Calculations on interstitial P in β-Si3N4 (P63/m) (charge +2, 1 unpaired electron, no free-carrier scattering, 1e20 defects/cm³) with r²SCAN + T-matrix and Boltzmann transport (remark: this method missed its lab check on dopants that give free carriers; the defect's scattering is probably a little low; leaves out scattering by the defect's spin or reorientation; this method makes the pure crystal's conductivity far too high) yield a mean phonon-defect scattering rate from the force-constant change alone (2 THz) of 1.1 ns⁻¹, a mean phonon-defect scattering rate from the force-constant change alone (3 THz) of 18 ns⁻¹, a mean phonon-defect scattering rate from the force-constant change alone (4 THz) of 14 ns⁻¹, a mean phonon-defect scattering rate from the force-constant change alone (6 THz) of 45 ns⁻¹, a mean phonon-defect scattering rate from the force-constant change alone (8 THz) of 72 ns⁻¹ and a mean phonon-defect scattering rate from the force-constant change alone (12 THz) of 110 ns⁻¹.